Simulation summary

crystal & case & functional & remark & result \\
\hline
a-SiO$_{2}$ with an OH site density of 4.1 sites/nm² & reaction O-[C3H9Si]* + Zr(NMe2)4 → O-Zr(NMe2)3* + [C3H9Si]NMe2 (Zr(NMe2)4 = tetrakis(dimethylamido)zirconium) at a full inhibitor layer of (dimethylamino)trimethylsilane (bound by SiMe3(NMe2) + H* → SiC3H9* + C2H7N; 2.8 per nm²), slab cell with a surface area of 1.45 nm² & optB88-vdW//r2SCAN+rVV10 & not checked against measurements; one patch of a glass that a learned potential made; the slab has a lower form & transition-state energy (relative to the separated reactants) 1.21 eV; activation barrier (from the adsorbed state) 2.22 eV; reaction energy (from the separated reactants to the adsorbed products) -0.08 eV; reaction energy (from the separated reactants to the separated products) -0.68 eV \\
amorphous Si3N4 with 4.3 NH2 and 4.3 NH per nm² & reaction N-H* + MoCp2H2 → N-MoH(C5H5)2* + H2 (MoCp2H2 = bis(cyclopentadienyl)dihydridomolybdenum) at a full inhibitor layer of acetylacetone (enol) (bound by Hacac + NH2* → C5H7O2* + NH3; 3.4 per nm²), less one molecule per cell,, 1.16 nm² cell & r2SCAN+rVV10 & not checked against measurements; a spectator ligand has slipped on or left its metal; an unconfirmed saddle; its edge-sharing tetrahedra may be unusually reactive; one patch of a glass that a learned potential made; the slab has a lower form & transition-state energy (relative to the separated reactants) 2.67 eV; activation barrier (from the adsorbed state) 3.42 eV; shift of the transition-state energy by the inhibitor (inhibited less uninhibited surface, each at its best site) 0.85 eV \\